Simulation summary

HSE06 on r²SCAN geometries predicts that V_O at the a-type TED in zinc oxide in P6<sub>3</sub>mc (Burgers vector 1/3⟨11-20⟩, line along [0001], glide plane (1-100), core structure: 8 ring, one defect per 10.4 Å of line) (remark: the same calculation in r2SCAN missed its lab check in Si) has a segregation energy to the dislocation for charge state +2, sign chosen so that positive means attraction of 2.02 eV and a segregation energy to the dislocation for charge state 0, sign chosen so that positive means attraction of 1.39 eV.

DD-PBE0 on HSE06 geometries predicts that La-site Cu (CuLa) in hexagonal lanthanum oxide (charge -1, spin 1/2, about Cs symmetry, nucleus: Cu with 4 O at 1.93 to 2.12 Å and 2 La at 3.20 Å, part of the defect and with the most spin) has a Voronoi spin population of the atom of 0.658 electrons.

r²SCAN+rVV10 gives a surface Al atom (bonded to 3 N and F; 1.8 Å below the adsorbate-free surface's top heavy atom; one of 2 alike) beside intact adsorbed EtOH on AlN (0001) face with adsorbed fluorine (F/top-layer Al atomic ratio = 0.75) (coverage 1.00 per nm²) (remark: the slab has an unscreened polarization field; a bond of the surface opens) a smallest bonded Al–N distance of 1.86 Å, a length of the longest aluminum–nitrogen bond of 1.93 Å and an Al–F bond length of 1.95 Å.

r²SCAN with semicore states predicts that an O atom (bonded to 2 In and 1 Ga at 1.94 to 2.09 Å) in amorphous indium gallium zinc oxide with an atomic ratio of In:Ga:Zn = 3:1:1 (defect-free, quenched sample 8) (remark: such values missed their lab check; a learned potential made the glass) has a NQCC C_Q for ¹⁷O of 3.78 MHz.

TASK predicts that interstitial hydrogen near the interface between Si<sub>4</sub>O<sub>5</sub>N<sub>2</sub> and Si(001) (0.0 Å into the amorphous Si4O5N2 from interface 1, bonded to 1 Si at charge +1, bonded to 1 Si at charge -1) (remark: one site in one model; includes a wider rearrangement of the stack; its rebonding leaves an atom further out short of a bond; the same calculation in HSE06 missed its lab check) has an E(+1/0) − E<sub>V</sub>, with E<sub>V</sub> of Si of 0.01 eV.

HISS gives a threefold-coordinated Si atom with one dangling bond and three Si neighbours, near the interface between HfO<sub>2</sub> and Si(001) (0.7 Å into the Si from interface 2, the lower (001) face of Si against HfO2, total charge 0, reaction: Si-H + HF → Si-F + H2) (remark: one path at one site in one model; not checked against measurements) a ΔE‡ (forward) of 1.67 eV, an E<sub>TS</sub> − E<sub>FS</sub> of 2.43 eV and a reaction energy ΔE<sub>r</sub> (E<sub>FS</sub> − E<sub>IS</sub>) of -0.76 eV.

ωB97X-D3(BJ) (ωB97X-V for some structures) predicts that the gas-phase reaction WCl5 + cyclo[OSiH2OSiH2OSiH2OSiH2] → W(OSiH2OSiH2OSiH2OSiH2Cl)Cl4 (second reactant: a molecular model of a siloxane ring of four Si; surface modeled: silica) has an entropy of the doublet transition state relative to the separated reactants at 298 K and 1 bar of -203.4 J/(mol K) and a ZPE(TS) − ΣZPE(isolated reactants) for the doublet path of 3.2 kJ/mol.

rev-vdW-DF2//r²SCAN+rVV10 gives the reaction Al* + 3 F* + 3 Hdmae(g) → Al vacancy + Al(dmae)3(g) + 3 HF(g) (dmae = 2-dimethylaminoethoxide) at a top Al atom (originally bonded to 3 F and 3 O) on fluorinated α-Al2O3(0001), with 10.2 F per nm² (in a rebuilt form of the surface, 1.37 nm² cell) (remark: r2SCAN+rVV10 missed its lab check on which materials etch; the surface has many rebuilt forms, and lower ones may exist) a net reaction energy per atom removed of 3.99 eV.